First-principles data

Ni2Ge (P63/mmc), (11-20) surface plane, film 6.0 angstroms in thickness by PW91 -> D(E) averaged from about 0.2 eV below to about 0.2 eV above EF 0.713 states/eV per atom
HfZrSi2 (P21/m), (100) surface plane, film 15.9 angstroms in thickness by vdW-DF -> D(E) averaged from about 0.2 eV below to about 0.2 eV above EF 0.442 states/eV per atom
FeCo2 (Cmcm), (001) surface plane, film 8.1 angstroms in thickness by vdW-DF-cx -> D(E) averaged from about 0.2 eV below to about 0.2 eV above EF 1.081 states/eV per atom, spin polarisation of the electronic states near the Fermi level -50.28 %, largest local magnetic moment (spin contribution) 2.705 μ_B
In, (001) film, about 12 Å thick, with Sc for the outermost In by PBE (remark: doubtful) -> D(E) averaged from about 0.2 eV below to about 0.2 eV above EF 1.156 states/eV per atom
hexagonal close-packed Re by r2SCAN+SOC -> D(E) averaged from about 0.2 eV below to about 0.2 eV above EF 0.702 states/eV per atom
Cr2NCl (P3m1), (11-20) surface plane, film 9.4 angstroms in thickness by PBEsol (remark: doubtful) -> D(E) averaged from about 0.2 eV below to about 0.2 eV above EF 0.742 states/eV per atom
Zr3CN, (0001) film, about 10 Å thick by PBE -> D(E) averaged from about 0.2 eV below to about 0.2 eV above EF 0.729 states/eV per atom
ReRu (P-3m1), (10-10) surface plane, film 4.8 angstroms in thickness by PBEsol -> D(E) averaged from about 0.2 eV below to about 0.2 eV above EF 1.214 states/eV per atom
GeNiSi, (110) film, about 8 Å thick, with V for the outermost Si by AM05 -> D(E) averaged from about 0.2 eV below to about 0.2 eV above EF 0.603 states/eV per atom, spin polarisation of the electronic states near the Fermi level 32.86 %, largest local magnetic moment (spin contribution) 1.655 μ_B
YZrPt2 (Amm2), (010) surface, 5.3 Å film by PW91 -> D(E) averaged from about 0.2 eV below to about 0.2 eV above EF 0.765 states/eV per atom
Ti2Cu (I4/mmm) by WC -> D(E) averaged from about 0.2 eV below to about 0.2 eV above EF 0.621 states/eV per atom, avg. Fermi velocity vF 3.174 10⁵ m/s
Fe3Ni (Cmmm), (010) surface, 7.8 Å film by WC -> D(E) averaged from about 0.2 eV below to about 0.2 eV above EF 1.005 states/eV per atom, spin polarisation of the electronic states near the Fermi level -32.24 %, largest local magnetic moment (spin contribution) 2.752 μ_B
Fe2PtPd (I4/mmm), (100) surface plane, film 5.7 angstroms in thickness by r2SCAN+rVV10 -> D(E) averaged from about 0.2 eV below to about 0.2 eV above EF 0.780 states/eV per atom, spin polarisation of the electronic states near the Fermi level -61.62 %, largest local magnetic moment (spin contribution) 3.338 μ_B
W2Mo (I4/mmm), (001) surface plane, film 9.4 angstroms in thickness by PBEsol -> D(E) averaged from about 0.2 eV below to about 0.2 eV above EF 0.981 states/eV per atom
rock-salt SnSb (Fm-3m) by PBEsol -> D(E) averaged from about 0.2 eV below to about 0.2 eV above EF 0.482 states/eV per atom, avg. Fermi velocity vF 13.02 10⁵ m/s
Zr2Ir (I4/mcm), (101) surface plane, film 6.4 angstroms in thickness by r²SCAN -> D(E) averaged from about 0.2 eV below to about 0.2 eV above EF 1.083 states/eV per atom
CoCu4, (100) slab, ≈7-Å-thick layer, film plane {211} in the underlying cubic frame by r²SCAN -> D(E) averaged from about 0.2 eV below to about 0.2 eV above EF 0.460 states/eV per atom, spin polarisation of the electronic states near the Fermi level -28.83 %, largest local magnetic moment (spin contribution) 1.945 μ_B
BaPtSb (P-6m2), (11-20) surface, 4.5 Å film by PBE -> D(E) averaged from about 0.2 eV below to about 0.2 eV above EF 0.894 states/eV per atom
NaCd (Pmmn), (010) surface plane, film 5.2 angstroms in thickness by LDA (remark: doubtful) -> D(E) averaged from about 0.2 eV below to about 0.2 eV above EF 0.444 states/eV per atom
NaSn2As2 (R-3m) by PBE -> D(E) averaged from about 0.2 eV below to about 0.2 eV above EF 0.324 states/eV per atom
Heusler MnNi2Sb (Fm-3m), (110) surface plane, film 4.2 angstroms in thickness by r2SCAN+rVV10 -> D(E) averaged from about 0.2 eV below to about 0.2 eV above EF 0.611 states/eV per atom, spin polarisation of the electronic states near the Fermi level -51.16 %, largest local magnetic moment (spin contribution) 4.052 μ_B
LaIrP (I41md), (110) surface plane, film 7.3 angstroms in thickness by PBE -> D(E) averaged from about 0.2 eV below to about 0.2 eV above EF 0.497 states/eV per atom
TiZr, (100) slab, ~8 Å thick ({11-20} of the parent hexagonal lattice) by LDA -> D(E) averaged from about 0.2 eV below to about 0.2 eV above EF 1.396 states/eV per atom
RuPt4 (I4/mmm), (110) surface plane, film 7.8 angstroms in thickness by PBE -> D(E) averaged from about 0.2 eV below to about 0.2 eV above EF 1.411 states/eV per atom